First-principles data

| Formula | Space group | Case | Method | Remark | Ionization energy [eV] |
|---|---|---|---|---|---|
| ScSCl | Pmmn | sheet, 2 layers | TPSS | - | 6.78 |
| silver gallium ditelluride (AgGaTe<sub>2</sub>) | P2<sub>1</sub>/c, #14 | (010) surface plane, 8.2-Å-thick slab | LDA | - | 5.34 |
| (010) Ga<sub>2</sub>AlLi<sub>3</sub>O<sub>6</sub> surface | Cm, #8 | 13.8-Å-thick slab | HSE06 | - | 6.92 |
| (11-20) Sn<sub>2</sub>Ge<sub>3</sub>Se<sub>2</sub>Te<sub>3</sub> surface | R3m, #160 | 6.3-Å-thick slab | SCAN | - | 5.05 |
| LaLuO3 | P3m1 | (11-20) surface, 5.6 Å film | AM05 | - | 3.64 |
| (11-20) Mg<sub>5</sub>CaP<sub>4</sub> surface | P-3m1, #164 | 4.2-Å-thick slab | GGA-PBEsol | - | 4.50 |
| (100) InB<sub>4</sub>Sb<sub>5</sub> surface | Imm2, #44 | 3.7-Å-thick slab | GGA-PBEsol | - | 5.04 |
| B5P2AsSb2 | C2 | (100) surface, 11.5 Å film | SG4 | - | 4.73 |
| (11-20) SnPb<sub>2</sub>STe<sub>2</sub> surface | P3m1, #156 | 6.6-Å-thick slab | MS1 | - | 4.63 |
| HfZrSe2Te2 | Pm | sheet, 4 layers | r²SCAN+D3(BJ) | doubtful | 5.04 |
| GaHgTeI | - | Ge atom occupying a Ga lattice site in a sheet, 1/9 substitution | HSE06 | doubtful | 4.48 |
| In2HfSiO7 | Cm | (010) surface, 8.8 Å film | GGA-PBEsol | - | 6.95 |